DFT results

Crystal & Case & Functional & Remark & Result \\
\hline
hydroxylated low-cristobalite SiO$_2$(101) with 4.9 non-geminal silanols per nm² & etch step (*O)3Si(OH) + HCl(g) → (*O)2SiCl(OH) + *OH (HCl breaking the Si-O back bond), 1.63 nm² surface cell & rev-vdW-DF2//r2SCAN+rVV10 & r2SCAN+rVV10 missed its lab check on barriers & ΔE‡ relative to the adsorbed state 1.34 eV; transition state energy with respect to the separated reactants 0.94 eV; reverse barrier 0.01 eV; max_(i<j) (E$_j$ − E$_i$) along the reaction path 1.34 eV \\
H/Si(100)-(2×1) at one H per dimer atom & reaction Si-H* + butanal → Si-(butanal·H)*, 1.18 nm² supercell & HSE06-D3(BJ)//r2SCAN+rVV10 & r2SCAN+rVV10 missed its lab check on barriers & ΔE‡ (from the adsorbed state) 1.16 eV; E$_{TS}$ relative to the separated reactants 0.77 eV \\